Computed values

At the r2SCAN + SOC level, valence-band holes in Sn₂CdBeP₄ in I-4, tetragonal shows a thermopower S with 1e+18 carriers/cm³ at 600 K of 590 μV K⁻¹, a thermopower S with 1e+19 carriers/cm³ at 600 K of 393 μV K⁻¹, a thermopower S with 1e+20 carriers/cm³ at 600 K of 213 μV K⁻¹ and a thermopower S with 1e+21 carriers/cm³ at 600 K of 90 μV K⁻¹. According to HSE06 + SOC, valence-band holes in PtZnO₃ in R-3, rhombohedral has a thermopower S with 1e+18 carriers/cm³ at 600 K of 796 μV K⁻¹, a thermopower S with 1e+19 carriers/cm³ at 600 K of 598 μV K⁻¹, a thermopower S with 1e+20 carriers/cm³ at 600 K of 399 μV K⁻¹ and a thermopower S with 1e+21 carriers/cm³ at 600 K of 203 μV K⁻¹. At the r2SCAN + SOC level, electrons as charge carriers in M-Nb₂O₅ in I4/mmm, tetragonal shows a thermopower S with 1e+18 carriers/cm³ at 600 K of -507 μV K⁻¹, a thermopower S with 1e+19 carriers/cm³ at 600 K of -310 μV K⁻¹ and a thermopower S with 1e+20 carriers/cm³ at 600 K of -128 μV K⁻¹. According to HSE06 + SOC, valence-band holes in SnHgRb₂Te₄ in I-42m, tetragonal has a thermopower S with 1e+18 carriers/cm³ at 600 K of 635 μV K⁻¹, a thermopower S with 1e+19 carriers/cm³ at 600 K of 438 μV K⁻¹, a thermopower S with 1e+20 carriers/cm³ at 600 K of 249 μV K⁻¹ and a thermopower S with 1e+21 carriers/cm³ at 600 K of 86 μV K⁻¹. According to r2SCAN + SOC, electrons as charge carriers in anorpiment (As₂S₃) has a thermopower S with 1e+18 carriers/cm³ at 600 K of -667 μV K⁻¹, a thermopower S with 1e+19 carriers/cm³ at 600 K of -469 μV K⁻¹, a thermopower S with 1e+20 carriers/cm³ at 600 K of -272 μV K⁻¹ and a thermopower S with 1e+21 carriers/cm³ at 600 K of -90 μV K⁻¹. According to r2SCAN + SOC, valence-band holes in SnS in P-1, triclinic (remark: The undoped crystal's own electrons and holes change the coefficient by 10 μV/K or more up to 10¹⁸ per cm³ at 900 K, and the second set's often at heavier doping and lower temperature too. Those values hang on the gap, and on giving electrons and holes the same relaxation time. r2SCAN usually makes a gap too narrow. HSE06 gives these bands a gap of 0.99 eV) has a thermopower S with 1e+18 carriers/cm³ at 600 K of 541 μV K⁻¹, a thermopower S with 1e+19 carriers/cm³ at 600 K of 347 μV K⁻¹, a thermopower S with 1e+20 carriers/cm³ at 600 K of 172 μV K⁻¹ and a thermopower S with 1e+21 carriers/cm³ at 600 K of 55 μV K⁻¹. At the r2SCAN + SOC level, electrons as charge carriers in InAuLi₂ in F-43m, cubic (remark: The undoped crystal's own electrons and holes change the coefficient by 10 μV/K or more up to 10²¹ per cm³ at 300 K, up to 10²¹ at 600 K and up to 10²¹ at 900 K, and the second set's often at heavier doping and lower temperature too. Those values hang on the overlap, and on giving electrons and holes the same relaxation time. r2SCAN can close a real gap. HSE06 gives these bands no gap) shows a thermopower S with 1e+18 carriers/cm³ at 600 K of -1 μV K⁻¹, a thermopower S with 1e+19 carriers/cm³ at 600 K of -1 μV K⁻¹, a thermopower S with 1e+20 carriers/cm³ at 600 K of -1 μV K⁻¹ and a thermopower S with 1e+21 carriers/cm³ at 600 K of 0 μV K⁻¹. At the r2SCAN + SOC level, holes in CuSi2P3 in Imm2 (remark: The undoped crystal's own electrons and holes change the coefficient by 10 μV/K or more up to 10²⁰ per cm³ at 300 K, up to 10²⁰ at 600 K and up to 10²⁰ at 900 K, and the second set's often at heavier doping and lower temperature too. Those values, of which some even have their sign reversed, hang on the overlap, and on giving electrons and holes the same relaxation time. r2SCAN can close a real gap. HSE06 gives these bands a gap of 0.27 eV) shows a thermopower S with 1e+18 carriers/cm³ at 600 K of -24 μV K⁻¹, a thermopower S with 1e+19 carriers/cm³ at 600 K of -19 μV K⁻¹, a thermopower S with 1e+20 carriers/cm³ at 600 K of 29 μV K⁻¹ and a thermopower S with 1e+21 carriers/cm³ at 600 K of 41 μV K⁻¹.